Simulation summary

Within harmonic transition-state theory on optB88-vdW//rev-vdW-DF2, H loss from adsorbed HCOOH to give HCOO* and H* on Ru(0001) after preadsorption of 1.3 C5H5 per nm² (1.59 nm² cell) (remark: the same calculation in rev-vdW-DF2 missed its lab check on clean surfaces' barriers) is found to have a log10 of the forward rate constant in s⁻¹ (200 °C) of 12.7, a log10 of the forward rate constant in s⁻¹ (300 °C) of 12.8, a log10 of the forward rate constant in s⁻¹ (400 °C) of 12.9 and a log10 of the backward rate constant in s⁻¹ (300 °C, per site at unit coverages) of 1.9.